First-principles data

At the ωB97M-V//ωB97X-D3(BJ) level, O⁻ formation from gaseous B(O)H by electron-induced ion-pair dissociation, leaving BH⁺ (remark: not checked against measurements) shows a thermochemical threshold energy at 0 K of 17.85 eV.
At the ωB97M-V//ωB97X-D3(BJ) level, the dissociative (e,2e) reaction of gas-phase OBr$_2$ leading to neutral BrO and the Br⁺ ion (remark: not checked against measurements) shows a thermochemical threshold energy at 0 K of 12.94 eV.
According to PBE0-D3(BJ)//ωB97X-D3(BJ), the gas-phase dissociative electron attachment e⁻ + AlH(NMe3) → AlH⁻ + NMe3 (remark: not checked against measurements) has a thermochemical threshold energy at 0 K of 0.43 eV.
According to PBE0-D3(BJ)//ωB97X-D3(BJ), the gas-phase dissociative electron attachment e⁻ + MoO2(Me-amd)2 → MoO(Me-amd)2 + O⁻ (Me-amd: N,N'-dimethylacetamidinato) (remark: not checked against measurements) has a thermochemical threshold energy at 0 K of 3.56 eV.
According to r2SCAN-D4//ωB97X-D3(BJ), the gas-phase dissociative ionization e⁻ + AlMe2(NH2) → AlMe2 + NH2⁺ + 2 e⁻ (remark: not checked against measurements) has a thermochemical threshold energy at 0 K of 15.52 eV.
According to PBE0-D3(BJ)//ωB97X-D3(BJ), the gas-phase dissociative ionization e⁻ + TaMeCl3 → TaCl3 + CH3⁺ + 2 e⁻ (remark: not checked against measurements; a ground state's spin is unsure) has a thermochemical threshold energy at 0 K of 12.86 eV.
According to B2GP-PLYP-D3(BJ)//ωB97X-D3(BJ), the electron-induced heterolytic dissociation C$_2$HCl$_3$ → CCl$_2$⁻ + CHCl⁺ in the gas phase (parent molecule: trichloroethylene) (remark: not checked against measurements) has a thermochemical threshold energy at 0 K of 13.28 eV.
According to CCSD(T)//ωB97X-D3(BJ), dissociative electron ionisation of isolated NbO(NH$_2$)$_3$ (products: NbO(NH$_2$)$_2$, NH$_2$⁺, 2 e⁻) (remark: not checked against measurements; some of this molecule's thresholds have a large triples correction; a structure keeps a stray imaginary mode) has a thermochemical threshold energy at 0 K of 15.15 eV.
At the ωB97M-V//ωB97X-D3(BJ) level, the gas-phase dissociative electron attachment e⁻ + SiH3(OEt) → SiH2(OEt) + H⁻ (remark: not checked against measurements) shows a thermochemical threshold energy at 0 K of 3.18 eV.
According to r2SCAN-D4//ωB97X-D3(BJ), the gas-phase dissociative electron attachment e⁻ + RhCp(PH3) → Rh(PH3) + Cp⁻ (remark: not checked against measurements; a ground state's spin is unsure) has a thermochemical threshold energy at 0 K of 1.34 eV.
At the B2GP-PLYP-D3(BJ)//ωB97X-D3(BJ) level, the gas-phase DEA channel SiCl$_2$(AsH$_3$) + e⁻ → SiCl$_2$⁻ + AsH$_3$ (remark: not checked against measurements) shows a thermochemical threshold energy at 0 K of -0.91 eV.
At the CCSD(T)//ωB97X-D3(BJ) level, the dissociative (e,2e) reaction of gas-phase IrF$_5$ leading to neutral IrF$_4$ and the F⁺ ion (remark: not checked against measurements; includes a large, rough spin-orbit shift) shows a thermochemical threshold energy at 0 K of 19.17 eV.